{"compound": "CrScAs2", "space_group": "#166", "method": "DFT-HSE06", "density of states N(E) averaged over approximately E_F ± 0.2 eV [states/eV per atom]": 0.082, "spin polarization P close to the Fermi level [%]": -24.28, "largest single-site spin moment (m_max) [μB]": 3.173}
{"compound": "NiAs-type palladium monotelluride", "method": "DFT-r2SCAN", "density of states N(E) averaged over approximately E_F ± 0.2 eV [states/eV per atom]": 0.502, "average electron speed at the Fermi level [10⁵ m/s]": 5.925}
{"compound": "Ga4CuAg (101) surface", "space_group": "#123", "system": "6.8-Å-thick slab", "method": "DFT-HSE06", "density of states N(E) averaged over approximately E_F ± 0.2 eV [states/eV per atom]": 0.368}
{"compound": "Ga3ZnCo4 (110) surface", "space_group": "#123", "system": "8.0-Å-thick slab", "method": "DFT-PBEsol", "density of states N(E) averaged over approximately E_F ± 0.2 eV [states/eV per atom]": 1.012, "spin polarization P close to the Fermi level [%]": -45.43, "largest single-site spin moment (m_max) [μB]": 0.717}
{"compound": "HfTe", "space_group": "P4/nmm", "system": "sheet, 1 layer", "method": "r2SCAN+D3(BJ)", "density of states N(E) averaged over approximately E_F ± 0.2 eV [states/eV per atom]": 0.724}
{"compound": "In2GeSTe2 (110) surface", "space_group": "#107", "system": "5.9-Å-thick slab", "method": "DFT (LDA)", "remark": "doubtful", "density of states N(E) averaged over approximately E_F ± 0.2 eV [states/eV per atom]": 0.381}
{"compound": "NiCo2Fe3 (110) surface", "space_group": "#99", "system": "5.2-Å-thick slab", "method": "DFT-r2SCAN", "density of states N(E) averaged over approximately E_F ± 0.2 eV [states/eV per atom]": 0.844, "spin polarization P close to the Fermi level [%]": -66.01, "largest single-site spin moment (m_max) [μB]": 3.086}
{"compound": "Al5Co4Mn (110) surface", "space_group": "#123", "system": "4.0-Å-thick slab", "method": "PBEsol+SOC", "density of states N(E) averaged over approximately E_F ± 0.2 eV [states/eV per atom]": 1.277, "largest single-site spin moment (m_max) [μB]": 2.871, "largest orbital moment magnitude on any atom [μB]": 0.026}
{"compound": "fluorite-type Sn2Pt (110) surface", "system": "11.4-Å-thick slab", "method": "vdW-DF3-opt1", "density of states N(E) averaged over approximately E_F ± 0.2 eV [states/eV per atom]": 0.454}
{"compound": "Cu2GeSeTe2 (100) surface", "space_group": "#44", "system": "6.4-Å-thick slab", "method": "vdW-DF-C09", "remark": "doubtful", "density of states N(E) averaged over approximately E_F ± 0.2 eV [states/eV per atom]": 0.280}
{"compound": "NbCrCN (11-20) surface", "space_group": "#160", "system": "7.6-Å-thick slab", "method": "DFT-HSE06", "density of states N(E) averaged over approximately E_F ± 0.2 eV [states/eV per atom]": 0.180, "spin polarization P close to the Fermi level [%]": 2.33, "largest single-site spin moment (m_max) [μB]": 2.448}
{"compound": "Sn2In3Ag2", "space_group": "#12", "method": "SG4", "remark": "doubtful", "density of states N(E) averaged over approximately E_F ± 0.2 eV [states/eV per atom]": 0.358}
{"compound": "Ir3Ni", "space_group": "Pmmm", "method": "DFT-HSE06", "density of states N(E) averaged over approximately E_F ± 0.2 eV [states/eV per atom]": 0.832, "average electron speed at the Fermi level [10⁵ m/s]": 4.633}
{"compound": "layered perovskite distrontium ruthenate (100) surface", "space_group": "#139", "system": "5.7-Å-thick slab", "method": "DFT-r2SCAN", "density of states N(E) averaged over approximately E_F ± 0.2 eV [states/eV per atom]": 0.892}
{"compound": "elpasolite NiNaRb2F6 (110) surface", "system": "11.8-Å-thick slab", "method": "DFT-r2SCAN", "density of states N(E) averaged over approximately E_F ± 0.2 eV [states/eV per atom]": 0.270, "spin polarization P close to the Fermi level [%]": -0.44}
{"compound": "americium phosphide (AmP)", "space_group": "#225", "system": "(001) surface, 11.3-Å-thick slab", "method": "DFT-PBEsol", "remark": "doubtful", "density of states N(E) averaged over approximately E_F ± 0.2 eV [states/eV per atom]": 1.536}
{"compound": "WTa3HfC5 (110) surface", "space_group": "#107", "system": "4.5-Å-thick slab", "method": "DFT-HSE06", "remark": "doubtful", "density of states N(E) averaged over approximately E_F ± 0.2 eV [states/eV per atom]": 0.344}
{"compound": "ZnNiBe6", "space_group": "#166", "method": "DFT-r2SCAN", "density of states N(E) averaged over approximately E_F ± 0.2 eV [states/eV per atom]": 0.182}
{"compound": "ordered Ta0.1Nb0.9", "space_group": "#123", "method": "DFT-PBEsol", "density of states N(E) averaged over approximately E_F ± 0.2 eV [states/eV per atom]": 1.485}
{"compound": "Ni2Cu", "space_group": "C2/c", "system": "(001) surface, 8.1 Å film", "method": "r2SCAN+rVV10", "density of states N(E) averaged over approximately E_F ± 0.2 eV [states/eV per atom]": 1.058, "spin polarization P close to the Fermi level [%]": -69.10, "largest single-site spin moment (m_max) [μB]": 0.813}
{"compound": "RuSn4", "space_group": "Ccce", "system": "(110) surface, 8.2 Å film", "method": "DFT-HSE06", "remark": "doubtful", "density of states N(E) averaged over approximately E_F ± 0.2 eV [states/eV per atom]": 0.469}
{"compound": "Rh2TaHf3", "space_group": "#123", "method": "r2SCAN+SOC", "density of states N(E) averaged over approximately E_F ± 0.2 eV [states/eV per atom]": 0.616}
{"compound": "MgPt5Ag2", "space_group": "I4/mmm", "system": "(100) surface, 5.9 Å film", "method": "vdW-DF3-opt1", "density of states N(E) averaged over approximately E_F ± 0.2 eV [states/eV per atom]": 0.955}
{"compound": "ZnCu2Sr2 (100) surface", "space_group": "#71", "system": "6.3-Å-thick slab", "method": "DFT-HSE06", "density of states N(E) averaged over approximately E_F ± 0.2 eV [states/eV per atom]": 0.529}
{"compound": "ZrCoZn", "space_group": "P-62m", "system": "(10-10) surface, 11.7 Å film", "method": "DFT-HSE06", "density of states N(E) averaged over approximately E_F ± 0.2 eV [states/eV per atom]": 0.533}
{"compound": "ZrPt2Se4Te2", "space_group": "Cm", "method": "DFT (LDA)", "density of states N(E) averaged over approximately E_F ± 0.2 eV [states/eV per atom]": 0.224}
{"compound": "TiWO4 (110) surface", "space_group": "#109", "system": "11.9-Å-thick slab", "method": "DFT-r2SCAN", "density of states N(E) averaged over approximately E_F ± 0.2 eV [states/eV per atom]": 0.448}
{"compound": "Ru6NbHf5 (001) surface", "space_group": "#71", "system": "20.3-Å-thick slab", "method": "r2SCAN+SOC", "density of states N(E) averaged over approximately E_F ± 0.2 eV [states/eV per atom]": 0.424}
{"compound": "rutile vanadium dioxide (110) surface", "space_group": "#136", "system": "12.8-Å-thick slab", "method": "DFT-PBEsol", "density of states N(E) averaged over approximately E_F ± 0.2 eV [states/eV per atom]": 0.376, "spin polarization P close to the Fermi level [%]": 85.36, "largest single-site spin moment (m_max) [μB]": 1.007}
{"compound": "Ni3Ge (001) surface", "space_group": "#59", "system": "8.6-Å-thick slab", "method": "DFT-r2SCAN", "density of states N(E) averaged over approximately E_F ± 0.2 eV [states/eV per atom]": 0.947}
{"compound": "Ga3Ti2 (110) surface", "space_group": "#83", "system": "8.8-Å-thick slab", "method": "DFT-r2SCAN", "density of states N(E) averaged over approximately E_F ± 0.2 eV [states/eV per atom]": 0.785}
{"compound": "Zr4AuGaN2", "space_group": "P-6m2", "system": "(11-20) surface, 8.1 Å film", "method": "BEEF-vdW", "density of states N(E) averaged over approximately E_F ± 0.2 eV [states/eV per atom]": 0.641}